DFT results

crystal, space group, case, method, remark, result
fluorinated m-HfO₂(1̄11) slab with F coverage of 18.3 nm⁻², -, "one impact of a neutral 25 eV H atom, incident along the normal, aimed at a point 0.1 Å from the highest Hf atom, on a line that passes 0.54 Å from F 1.8 Å above the top and 0.10 Å from Hf at the top, slab at 0 K, at the moment of the greatest force on the projectile", r2SCAN+rVV10 on r2SCAN geometries, "not checked against measurements; one trajectory, not a mean", potential energy with respect to the substrate at rest and the projectile at infinite separation 11.65 eV
"Si-segregated Cu(111)/3C-SiC(1̄1̄1̄) coincidence interface, C-terminated", -, "area per solute 0.72 nm², supercell with 13:9 surface cells, rotation angle 13.9°, in-plane strains in SiC of -1.4% and -1.4%", RPBE, "not checked against measurements; an idealized interface, with no sites tried inside the SiC", "segregation energy at the most stable site, relative to a substitutional site in bulk Cu (negative = favorable segregation) -0.53 eV"
gas-phase dissociative ionization e⁻ + GeMe3F → GeMe2F + CH3⁺ + 2 e⁻, -, -, ωB97M-V//ωB97X-D3(BJ), not checked against measurements, thermodynamic threshold energy at 0 K 13.20 eV
beta-silicon nitride, -, "P replacing N, nitrogen site having 3 silicon neighbours, mean distance 1.74 Å, excess of spin-up over spin-down worth 0 μB at charge 0 and 1 μB at charge -1", hybrid DFT (HSE06), one charge is never the lowest (negative U); such values missed their lab check, "reorganisation energy λ for q = 0, starting at the q = -1 equilibrium geometry 1.88 eV; S (q = 0, from the q = -1 geometry) 35; ħω_eff, charge state q = 0, along the 0/-1 configuration coordinate 51 meV; ħω_eff, charge state q = -1, along the 0/-1 configuration coordinate 50 meV; emission FWHM at 0 K for hole capture in charge state -1 0.79 eV"
IrAl(110) slab with one Si atom substituted at the Ir site 0.3 Å below its Al/Ir-terminated surface, -, -, RPBE on rescaled rev-vdW-DF2 geometries, the same calculation in rev-vdW-DF2 missed its lab check on pure metals, formation energy of substitutional Si on the Ir site (referenced to the elemental solids) 0.91 eV; segregation energy E_seg with respect to the same type of site at a depth of 4.4 Å (negative if this site is favoured) -2.00 eV
amorphous SiO2 with 4.1 OH per nm², -, "tricarbonyl(cycloheptatriene)molybdenum adsorbed on a full inhibitor layer of trimethoxy(propyl)silane (bound by Si(nPr)(OMe)3 + H* → SiC5H13O2* + CH4O; 2.8 per nm²), less one molecule per cell,, 1.45 nm² cell, gas at 10 Pa", transition-state theory on HSE06-D3(BJ)//r2SCAN+rVV10, not checked against measurements; one patch of a glass that a learned potential made; the slab has a lower form; with estimated vibrations, "base-10 logarithm of the equilibrium fractional coverage of the intact adsorbate at 250 °C, without reactions -5.3"
oxygen vacancy (V_O) close to the interface between amorphous SiO₂ and amorphous InGaZnO₄, -, "2.2 Å into the amorphous InGaZnO4 from interface 1, total charge 0, reaction: the O vacancy + H2 → 2 H on its cations", r2SCAN+rVV10, one path at one site in one model; may include a change elsewhere in the stack; not checked against measurements, "IS energy referenced to the separated reactants, neutral site and gas-phase H₂ 0.26 eV; ΔETS vs. neutral site + H₂(g) 0.94 eV; ΔEFS vs. neutral site + H₂(g) 0.22 eV"
gaseous ZnH(OiPr), -, name: hydrido(isopropoxo)zinc, B2GP-PLYP-D3(BJ)//ωB97X-D3(BJ), not checked against measurements, IE_v 9.54 eV; adiabatic ionisation potential (AIP) 9.12 eV
sapphire (alumina), -, "Rh replacing Al, overall spin moment 0 μB when the defect charge is 0, 1 μB when it is -1", HISS, "the carrier changes its orbital on the way; from an extrapolated curve; such barriers missed their lab check, and real ones can be far lower", "height of the crossing point above the initial-state minimum in the configuration coordinate diagram, electron capture at q = 0 0.58 eV"
the gas-phase reaction MnCp2 → MnCp + Cp, -, -, ωB97M(2)//PBE0-D3(BJ), not checked against measurements; a ground state's spin is unsure, BDE_298 294.5 kJ mol⁻¹
"Ta(NtBu)(NEt2)3 adsorbed on Mo(110), with half a layer of O in threefold hollows (2×1)", -, "coverage 0.55 × 10¹⁴ cm⁻², molecular state", r2SCAN+rVV10, -, adsorbate net charge from Bader analysis 0.31 e; adsorption-induced work function change -1.31 eV
gas-phase reaction SiH3(NHiPr) → SiH3(NH2) + propene, -, -, ωB97M-V//PBE0-D3(BJ), not checked against measurements, Δ‡H at 298 K (one step) 297.4 kJ mol⁻¹; single-step Gibbs free energy barrier at 298 K and 1 bar 298 kJ mol⁻¹; single-step Gibbs free energy barrier at 500 K and 1 bar 298 kJ mol⁻¹; single-step Gibbs free energy barrier at 700 K and 1 bar 298 kJ mol⁻¹
aqueous cleavage of the Si-O bond of Si(OH)3-OB(OH)3⁻ (a cluster model of borosilicate glass) by HF with H3O⁺, -, "associative mechanism, 3 additional explicit waters, preformed etchant complex at 1 mol/L", ωB97M-V/SMD//B3LYP-D4, this method missed its lab check, "electronic energy of the adduct (third intermediate) referenced to the infinitely separated reactants -90.9 kJ mol⁻¹; TS4 electronic energy for the H-transfer step referenced to the reactants at infinite separation -89.1 kJ mol⁻¹; electronic energy change from the separate reactants to the fourth intermediate (adduct) -108.3 kJ mol⁻¹; ΔE_elec(separated reactants → TS5, Si–O bond breaking) -100.6 kJ mol⁻¹; product complex (PC) electronic energy relative to infinitely separated reactants -116.6 kJ mol⁻¹"
4H-silicon carbide, #186, "interstitial Fe atom, lowest-energy structure on the migration pathway", DFT-PBEsol, a rival form or path lies close; not checked against measurements, relaxation volume in charge state +2 with the Fermi level at the valence band maximum 4.9 Å3; relaxation volume in charge state +2 with the Fermi level at the conduction band minimum 5.3 Å3
gas-phase dissociation GeMe3(SMe)⁺ → GeMe2(SMe)⁺ + CH3, -, -, ωB97M-V//ωB97X-D3(BJ), not checked against measurements, dissociation energy at 0 K 1.31 eV
"Rh adatom on free-standing single-layer 1H-MoS₂ under 2% biaxial tensile strain, with one S vacancy in the top face and one in the bottom face as close as possible", -, -, RPBE on r2SCAN+rVV10 geometries, not checked against measurements; leaving the opening costs more, cross-layer diffusion barrier starting at the landing site 1.82 eV
gas-phase ion-pair formation e⁻ + CF3C≡CF → C3F3⁺ + F⁻ + e⁻, -, parent molecule: tetrafluoropropyne, r2SCAN-D4//ωB97X-D3(BJ), not checked against measurements, thermodynamic threshold energy at 0 K 9.50 eV
the gas-phase ion-pair formation e⁻ + OF → O⁺ + F⁻ + e⁻, -, -, PBE0-D3(BJ)//ωB97X-D3(BJ), not checked against measurements, thermodynamic threshold energy at 0 K 12.88 eV
gas-phase reaction Al(N(CH3)2)2(acac) → Al(N(CH3)2)(CH3N)(acac) + CH3, -, acac: acetylacetonate, optB88-vdW//PBE0-D3(BJ), not checked against measurements, ΔrH(298 K) 348.4 kJ mol⁻¹
gas-phase dissociative electron attachment e⁻ + Zn(OH)(iPr-amd) → Zn(OH)⁻ + iPr-amd, -, "iPr-amd: N,N'-diisopropylacetamidinato", r2SCAN-D4//ωB97X-D3(BJ), not checked against measurements, thermodynamic threshold energy at 0 K 2.07 eV
clean a-InGaZnO₄ slab, -, "reaction H2O → OH* + H* (dissociative adsorption), slab area 1.16 nm² per cell", r2SCAN+rVV10, not checked against measurements; one patch of a glass that a learned potential made, "reactant Ead (negative for exothermic adsorption) -1.47 eV; product energy relative to the isolated reactants -1.50 eV; reaction energy (from the separated reactants to the product, at the best site found) -1.68 eV"
the aqueous cleavage of the Si-C bond of Si(CH3)2(OH)-CH3 (a cluster model of a low-k organosilicate) by HF2⁻, -, "3 further explicit waters, etchant at 1 mol/L, direct path with no adduct", r2SCAN-D4/SMD//B3LYP-D4, "this method missed its lab check; the change with temperature is unreliable; B3LYP-D4 and ωB97M-V disagree, so the saddle may be misplaced", common logarithm of the transition-state theory (TST) rate per bond per second in 1 molar etchant at 80 °C -11.1
amorphous TiO2 with 4.1 OH per nm², -, "reaction HfCl4 → HfCl4* (between the inhibitors) at a full inhibitor layer of trimethoxy(propyl)silane (bound by Si(nPr)(OMe)3 + H* → SiC5H13O2* + CH4O; 2.0 per nm²), 1.46 nm² cell", rev-vdW-DF2//r2SCAN+rVV10, not checked against measurements; one patch of a glass that a learned potential made, energy change of reaction from isolated reactants to adsorbed products -1.55 eV
an isolated pair of neutral Nb and Au atoms, -, "lowest electronic state found, head-on collision, by centre-of-mass energy", scalar-relativistic Hartree-Fock, not checked against measurements, classical turning point at 1000 eV 0.731 Å; classical turning point at 3000 eV 0.533 Å